First-principles data

1. a free-standing (100) film of 6 cation layers cut from rutile (P42/mnm) SnO2, 2×1 cell, with 1 × (3 O replaced by 2 N) on each face per 30 Å² cell: r²SCAN+rVV10 (remark: not checked against measurements) absolute in-plane polar displacement of the cations with respect to the anions at mid-film 0.034 Å, size of the out-of-plane polar shift between the cation and anion sublattices in the middle of the film 0.000 Å